ordered Ta$_{0.2}$Nb$_{0.8}$Mo(1 1 0) (space group P4/mmm), 6.8 Å film by DFT-PBEsol → E$_{surf}$ 3.0 J/m2